Computed values

formula & space group & functional & remark & energy of formation [eV/atom] \\
\hline
AlZn$_{2}$Y$_{3}$ & P4/mmm & r²SCAN+SOC & - & -0.43 \\
AlGaB$_{2}$As$_{2}$P$_{2}$ & Pm & PET-OMat-S (machine-learned potential) & - & -0.07 \\
BiInY$_{2}$O$_{7}$ & Ama2 & DFT-r2SCAN & - & -2.50 \\
MnCuYGe$_{2}$ & I$\bar{4}$m2 & DFT (LDA) & - & -0.46 \\
W3Mo3Al2C4 & P3m1 & DFT-HSE06 & doubtful: it includes the strain energy of another functional's geometry & 0.07 \\
GaIn$_{3}$Sb$_{4}$ & P$\bar{4}$3m & PET-MAD-S 1.6 (machine-learned potential) & - & -0.23 \\
Nb3VSe10 & Pm & r²SCAN+D3(BJ) & - & -0.57 \\
Rb$_{2}$SeCl$_{4}$I$_{2}$ & I4/mmm & DFT-r2SCAN & - & -1.18 \\
Sr$_{2}$CaAs$_{2}$ & P$\bar{3}$m1 & PET-MAD-S 1.6 (machine-learned potential) & - & -1.30 \\
AlLiCs$_{2}$Cl$_{6}$ & Fm$\bar{3}$m & DFT-HSE06 & - & -1.90 \\
ZnLiPO$_{4}$ & I$\bar{4}$ & DFT-HSE06 & - & -2.31 \\
SnNi$_{5}$ & Cmmm & DFT-PBEsol & - & -0.11 \\
HfRuRhAl & F-43m & DFT-PBEsol & - & -0.95 \\
Mo$_{3}$S$_{4}$Se$_{2}$ & P3m1 & MS-PBEl & doubtful: it includes the strain energy of another functional's geometry & -0.44 \\
W$_{2}$V & C2/m & DFT-HSE06 & - & -0.10 \\
Hf2VCN2 & Imm2 & DFT-PBEsol & not the ground state; doubtful & -1.34 \\